Calculated properties

When the elementary step HCN* + * → CH* + N* on Ni₂Al₃(101̄1) with Al termination is calculated with rev-vdW-DF2, the C-N separation at the saddle point for the dissociating bond is 2.22 angstrom, the abs(ν_imag) at the TS, rigid slab is 330 cm-1, the Bader charge on the adsorbate in the transition state (net) is -3.40 e and the ZPE correction to Ea,fwd is -0.08 eV.